{"formula": "C3H5O3⁻ binding to [Al(H2O)6]³⁺ in water to give [Al(C3H5O3)(H2O)4]²⁺ with release of 2 H2O", "case": "ligand, in any protonation state: L-lactate", "xc": "ωB97M-V/C-PCM//B3LYP-D4 with no outer waters", "remark": "the same calculation in ωB97M-V/SMD missed its lab check", "binding constant expressed as log10 K at 25 °C": 17.6}
{"formula": "amorphous InGaZnO4", "case": "Zn atom (bonded to 4 O; 3.35 Å from the defect) at interstitial H (charge -1; as H on metal; nearest metals Zn at 1.7 Å, In at 2.1 Å, Zn at 2.9 Å, Ga at 3.0 Å and In at 3.2 Å)", "xc": "LAK on r2SCAN geometries", "remark": "such values missed their lab check; a learned potential made the glass; usually not the lowest form at this charge; includes a lasting rearrangement of the glass", "⁶⁷Zn quadrupole coupling constant (C_Q) [MHz]": 21.1}
{"formula": "InGaZnO4 (R3m) containing 3.1×10²¹ cm⁻³ of Al_In defects (25% of In sites)", "case": "crystal with Ga and Zn in separate layers, periodic array of neutral dopants, at the undoped r2SCAN lattice, no spin-orbit coupling", "xc": "TASK on r2SCAN geometries", "remark": "not checked against measurements", "M_rms·V_cell for dopant scattering of electrons (q = 1.12 Å⁻¹, states 2.69 eV from Ec) [eV Å³]": 25}
{"formula": "NbF4(OH2)⁺ formation from gas-phase NbF5(OH2) (e⁻ + NbF5(OH2) → NbF4(OH2)⁺ + F + 2e⁻)", "xc": "PBE0-D3(BJ)//ωB97X-D3(BJ)", "remark": "not checked against measurements", "thermochemical threshold at 0 K [eV]": 12.53}
{"formula": "an isolated pair of neutral Mg and Xe atoms", "case": "lowest electronic state found, relative to the separate atoms", "xc": "scalar-relativistic MP2", "remark": "not checked against measurements", "interaction potential at an internuclear distance of 0.5 Å [eV]": 1237.1, "interaction potential at an internuclear distance of 0.6 Å [eV]": 736.5, "interaction potential at an internuclear distance of 0.7 Å [eV]": 457.6, "interaction potential at an internuclear distance of 0.8 Å [eV]": 284.9, "interaction potential at an internuclear distance of 0.9 Å [eV]": 182.2, "interaction potential at an internuclear distance of 1 Å [eV]": 121.4}
{"formula": "lone antimony atom on a free-standing one-layer 1T-ZrS2 membrane with two S vacancies, one in each face and as near each other as possible", "case": "at the transition state for passing through", "xc": "r2SCAN+rVV10", "atom–sheet distance, measured from the sheet's mid-plane [Å]": 0.00, "Sb Bader charge [e]": -0.40, "Hirshfeld atomic spin moment, Sb [μB]": 0.01, "total spin moment of the cell [μB]": 1, "shortest antimony–zirconium distance [Å]": 2.69, "ΔE_def(sheet) [eV]": 1.32}
{"formula": "amorphous In-Ga-Zn oxide (In:Ga:Zn = 1:3:2)", "case": "O atom (bonded to 1 In, 1 Ga and 1 Zn; 3.15 Å from the defect) at an O vacancy (charge 0; the missing O was bonded to 2 Ga and 1 Zn; nearest metals Ga at 1.5 Å, Ga at 1.8 Å, Zn at 2.7 Å, Ga at 3.4 Å and Zn at 3.5 Å)", "xc": "HSE06 on r2SCAN geometries", "remark": "such values missed their lab check; a learned potential made the glass", "¹⁷O quadrupolar coupling constant C_Q [MHz]": 4.46}
{"formula": "C", "sg": "No. 227", "case": "in uniaxial strain normal to (110), lateral lattice held", "xc": "DFT (r2SCAN)", "remark": "past the first instability in r2SCAN", "true stress at 21% tensile strain [GPa]": 117.5, "true stress at 24% tensile strain [GPa]": 118.7, "true stress at 27% tensile strain [GPa]": 117.2, "true stress at 30% tensile strain [GPa]": 112.7}
{"formula": "RuSi", "sg": "No. 221", "case": "H_i defect, under 1 bar of H2, if no compound forms", "xc": "DFT (r2SCAN)", "remark": "not checked against measurements", "log₁₀ ceq (dissolved H atoms per host atom, T = 100 °C)": -29.0, "log₁₀ ceq (dissolved H atoms per host atom, T = 400 °C)": -17.3, "log₁₀ ceq (dissolved H atoms per host atom, T = 800 °C)": -11.9}
{"formula": "gas-phase reaction H2O + cyclo[CH2SiH2CH2SiH2] → CH3SiH2CH2SiH2OH", "case": "second reactant: a molecular model of a carbosilane ring of two Si; surface modeled: a low-k organosilicate", "xc": "ωB97M-V//ωB97X-D3(BJ)", "remark": "not checked against measurements", "enthalpy change of the reaction at 298 K [kJ/mol]": -173.0, "reaction Gibbs energy ΔrG at 100 °C and 1 bar [kJ/mol]": -129.6, "reaction Gibbs energy ΔrG at 200 °C and 1 bar [kJ/mol]": -117.5, "reaction Gibbs energy ΔrG at 300 °C and 1 bar [kJ/mol]": -105.3, "reaction Gibbs energy ΔrG at 400 °C and 1 bar [kJ/mol]": -93.3}
{"formula": "aqueous-phase conversion of [Ge(HO2)(OH)4]⁻ to [Ge(HO2)2(OH)3]⁻ by H2O2 with release of H2O", "case": "ligand, in any protonation state: peroxide", "xc": "LC-ωPBE-D3(BJ)/SMD//B3LYP-D4 with no outer waters", "remark": "not checked against measurements, and ωB97M-V/SMD's mean absolute error on binding constants is 8.1 log units", "log Keq at 25 °C": -0.2}
{"formula": "CF3COOH adsorbed on the bare (0001) facet of Ru", "case": "coverage 0.99 per nm², intact", "xc": "r2SCAN+rVV10", "Q_Bader(adsorbate), net [e]": -0.82, "work function change upon adsorption [eV]": 0.12}
{"formula": "monoclinic ZrO2", "case": "Al_Zr defect, charge 0, spin 1/2, about C1 symmetry, nucleus: O with 1 Al at 2.11 Å and 2 Zr at 2.32 to 2.34 Å, with the most spin", "xc": "r2SCAN on HSE06 geometries", "remark": "a lower, rearranged state exists; in a test radical the isotropic part was over 25% off the all-electron value", "¹⁷O isotropic hyperfine coupling constant [MHz]": -97.1, "anisotropic ¹⁷O hyperfine coupling constant b (A∥ = a + 2b) [MHz]": -120}
{"formula": "electron-induced dipolar dissociation of gaseous SiH2ClI into I⁻ and SiH2Cl⁺", "xc": "PBE0-D3(BJ)//ωB97X-D3(BJ)", "remark": "not checked against measurements", "thermochemical threshold at 0 K [eV]": 8.14}
{"formula": "reaction Co(acac)3* + H* → Co(acac)2* + Hacac* on Si-terminated CoSi2(111)", "case": "Hacac: acetylacetone (enol), acac: acetylacetonate", "xc": "rev-vdW-DF2", "remark": "this method puts whole depositions too far uphill", "energy change of the surface reaction, each species adsorbed on its own [eV]": -0.86}
{"formula": "rhombohedral LiNbO3", "sg": "No. 161", "case": "Ti_i defect", "xc": "DFT (r2SCAN)", "remark": "the guest may have taken a host atom's site; this charge state isn't settled", "net atomic charge of Ti from Bader analysis, defect charge state +4 [e]": 2.35}